Computed values

non-crystalline In-Ga oxide of metal composition In:Ga = 1:2, Ga atom (bonded to 6 O; 3.71 Å from the defect) at an O vacancy holding two H (charge +2; as one H on metal and a hydroxyl; the missing O was bonded to 2 In and 1 Ga; nearest metals Ga at 1.9 Å, In at 2.7 Å, Ga at 3.0 Å, Ga at 3.2 Å and In at 3.4 Å) by r²SCAN (remark: not checked against measurements; a learned potential made the glass; without the cell's charged background, about 0.2 eV higher per unit of positive charge; with the core hole its sign may differ) → initial-state Ga 1s core-level binding energy shift relative to the Ga average in the defect-free film -0.28 eV, defect-induced initial-state shift in the Ga 1s binding energy of the same atom -0.15 eV
non-crystalline In-Ga oxide of metal composition In:Ga = 1:5, Ga atom (bonded to 4 O; to 5 O without the defect; 2.72 Å from the defect) at interstitial H (charge +1; as a hydroxyl; nearest metals Ga at 2.3 Å, Ga at 2.5 Å, Ga at 2.6 Å, Ga at 2.7 Å and Ga at 2.9 Å) by r²SCAN (remark: not checked against measurements; a learned potential made the glass; without the cell's charged background, about 0.2 eV higher per unit of positive charge; with the core hole its sign may differ) → initial-state Ga 1s core-level binding energy shift relative to the Ga average in the defect-free film 0.28 eV, defect-induced initial-state shift in the Ga 1s binding energy of the same atom 0.29 eV